Sr2AgGa3Al4 (P-4m2)
functional: r²SCAN
Sr 4d projected DOS at the Fermi level (states/eV per Sr atom): 0.27
Ag 4d projected DOS at the Fermi level (states/eV per Ag atom): 0.061
Ga 4s projected DOS at the Fermi level (states/eV per Ga atom): 0.013
Ga 4p projected DOS at the Fermi level (states/eV per Ga atom): 0.20
Al 3p projected DOS at the Fermi level (states/eV per Al atom): 0.22

NaNb2PS10 (C2/c)
functional: r2SCAN+rVV10
m*_DOS,h: 9.1 mₑ
Nv at 300 K: 6.9e+20 cm⁻³
energy offset between the first and second valence bands: 0.00 eV

skutterudite Sn3Ir2S3
functional: r²SCAN
energy above the convex hull: 0.0 meV per atom
cohesive energy Ec: 4.67 eV/atom
density ρ: 8.28 g/cc
formation energy with SOC: -0.547 eV/atom
measured: IrSn1.5S1.5 (alloy, skutterudite-type, ordered anions, R-3): density 8.42 g/cm³ (298 K, X-ray density)

TaMo5 (P4/mmm)
functional: r²SCAN
absorption cross section per unit volume of a small sphere in water from 400 to 700 nm: 9.7 μm²/μm³
absorption cross section per unit volume of a small sphere in water from 700 to 1350 nm: 4.0 μm²/μm³